Computed values

formula & space group & method & remark & calculated energy gap [eV] & measured \\
\hline
AlIn$_2$AsSb$_2$ & Cm & DFT (PBE) & doubtful: so small a gap may close between the k-points & 0.06 & - \\
rutile SnO$_2$ & P4$_2$/mnm & HSEsol & - & 2.33 & band gap 3.6 eV (rutile, direct, low temperature) \\
RuNiCo$_2$Si$_8$ & P4/mmm & DFT (PBEsol) & - & 0.00 & - \\
GaBiIn$_2$O$_6$ & R3 & GW (G0W0 from PBEsol) & - & 2.52 & - \\